Computed values

We ran optB88-vdW//r2SCAN+rVV10 on H2 adsorbed on amorphous SiO2 with 4.1 OH per nm², carrying the product of O-H* + RuCpEt(CO)2 → O-Ru(C5H5)(CO)2* + C2H6 (1.45 nm² cell) (remark: not checked against measurements; one patch of a glass that a learned potential made; the precursor's own reaction is doubtful; the slab has a lower form) and found that its adsorption energy for molecular (undissociated) adsorption, negative if favourable is -0.11 eV.

We ran r2SCAN meta-GGA on molecular O₂ at an interstitial site in a-InGaZnO₄ generated with a cooling rate of 3 K/ps (Fermi level at the conduction band minimum, against O2 gas) (remark: a learned potential made the glass; not checked against measurements, and a related check on crystals missed; without dispersion) and found that its standard deviation of the defect formation energy over void-adjacent sites (q = 0) is 0.15 eV, its standard deviation of the defect formation energy over void-adjacent sites (q = -1) is 0.17 eV and its standard deviation of the defect formation energy over void-adjacent sites (q = -2) is 0.28 eV.